Ag₄BC₃ (P6̄m2, No. 187) / PBEsol / computed band gap: 0.0 eV
Sb₄S₃Te₃, V_{Te}× center (6-fold site) in a sheet, 20-atom cell / PBE / E_vac − E_VBM: 5.5 eV